First-principles data

formula	space group	case	theory	remark	result
GeO	-	2D sheet	WC	-	EA 3.00 eV
LaZn3Si	I4mm	(100) surface, 4.2 Å film	r2SCAN	-	work function 3.63 eV
La₄YCu₅	#123	-	PET-OMat-S (machine-learned potential)	without LO-TO splitting	highest optical phonon frequency at Γ 143 1/cm
(010) NiPS surface	#14	thickness t = 8.2 Å	r2SCAN	-	avg. NN distance r_NN 2.182 Å; slab thickness d between the centres of the outermost atoms 6.827 Å; shortest interatomic distance 2.107 Å
IrCo₂Ni	#123	-	vdW-DF-cx	-	average DOS within approximately ±0.4 eV of the Fermi level 1.384 states/eV per atom; degree of spin polarisation around E_F -22.01 %; maximum local spin moment 1.638 Bohr magnetons
(100) TaPt₂Ni surface	#59	thickness t = 6.6 Å	PBEsol	-	surface energy σ 2.31 J m-2
(112̄0) Mo₂CSi surface	#187	thickness t = 5.9 Å	HSE06	doubtful: it includes the strain energy of another functional's geometry	surface energy σ 2.52 J m-2
(010) CeCoC₂ surface	#9	thickness t = 7.8 Å	r2SCAN	-	surface energy σ 1.46 J m-2